Compound, Space group, Case, Theory, Density of states within about 0.2 eV of the Fermi level [states/eV per atom]
intermetallic BaCu2Ga, R-3m, "(11-20)-oriented surface, thickness t = 4.3 Å", r²SCAN+D3(BJ), 0.890